At the r2SCAN-D4//ωB97X-D3(BJ) level, the gas-phase dissociation BMe2(NEt2) → BMe2 + NEt2 (remark: not checked against measurements) shows a BDE at 0 K of 4.85 eV.
According to LAK on r2SCAN geometries, an O atom (bonded to 1 In, 1 Ga and 1 Zn; to 2 In, 1 Ga and 1 Zn without the defect; 2.91 Å from the defect) at an O vacancy holding two H (charge 0; as two H on metals; the missing O was bonded to 1 In, 1 Ga and 1 Zn; nearest metals Zn at 2.1 Å, In at 2.1 Å, Zn at 2.7 Å, Ga at 3.0 Å and Ga at 3.1 Å) in InGaZnO₄ quenched into the amorphous state at 3 K ps⁻¹ (remark: such values missed their lab check; a learned potential made the glass) has a ¹⁷O C_Q of 5.22 MHz.
At the r2SCAN+rVV10 level, the etch step (*N)2(*NH)Si(NH2) + H2O(g) → (*N)(*NH)Si(NH2)(OH) + *NH (H2O breaking the Si-N back bond (to *N)) on amorphous Si3N4 with 4.3 NH2 and 4.3 NH per nm² (at the Si that starts bonded to N at 1.71, N at 1.71, N at 1.81 and N at 1.85 Å, whose 1.85 Å bond breaks, 1.16 nm² cell) (remark: one patch of a glass that a learned potential made; one site of one small amorphous model; the surface is metastable, as it has a lower form) shows a Si-O distance at the transition state (a bond that the reaction forms) of 2.10 Å, a N-H distance at the transition state (a bond that the reaction forms) of 2.39 Å, a scissile O–H bond length in the transition structure of 0.97 Å and a scissile Si–N bond length in the transition structure of 2.08 Å.
At the transition-state theory on optB88-vdW//r2SCAN+rVV10 level, tetrakis(dimethylamido)titanium adsorbed on a-HfO₂ (6.7 OH/nm²) (supercell area 1.19 nm², p_gas = 10 Pa) (remark: not checked against measurements; includes a rearrangement of the surface; one patch of a glass that a learned potential made) shows a log10 of the equilibrium fractional coverage of the molecular (non-dissociated) precursor state at 250 °C, ignoring its reactions of -3.1.
At the PBE0-D3(BJ)//ωB97X-D3(BJ) level, the gas-phase dissociative electron attachment e⁻ + GaMe(SMe) → Ga(SMe)⁻ + CH3 (remark: not checked against measurements) shows a minimum energy thermochemically required for the reaction at 0 K of 0.85 eV.
According to r2SCAN+rVV10, the reaction HfCp2Me2 → Hf(C5H5)2Me* + Me* (HfCp2Me2 = bis(cyclopentadienyl)dimethylhafnium) at a full inhibitor layer of butanal (bound by butanal → C4H7O* + ½ H2; 4.0 per nm²) on clean (110) surface of tungsten (surface cell area 1.48 nm²) (remark: other bonds change too; the inhibitors move aside, over an unknown barrier) has a Bader partial charge on the reacting W atom in the transition-state structure of 0.42 e, a Bader partial charge on the reacting Hf atom in the transition-state structure of 2.12 e and a Bader partial charge on the reacting C atom in the transition-state structure of -0.46 e.
At the GGA-PBEsol level, perovskite SrTiO3 with 3 Sn for Ti in 8 formula units (one quasi-random cell, stress-free, space group P1, pseudocubic axes a ≤ b ≤ c) (remark: the same calculation in PBEsol on the r2SCAN+rVV10 structure missed its lab check) shows an electronic dielectric constant along a of 5.28, an ε_∞ along b of 5.29 and a clamped-ion dielectric constant in the c direction of 5.21.
At the transition-state theory on PBE0-D3(BJ) with Lindemann falloff level, the gas-phase reaction CH3NHCH2CH2N(CH3)CH3 → CH3NHCHCH2 + HN(CH3)2 (remark: the same calculation in ωB97M-V missed its lab check on main-group rates) shows a log10 k (s⁻¹) at 300 °C in 100 Pa N₂ of -10.3.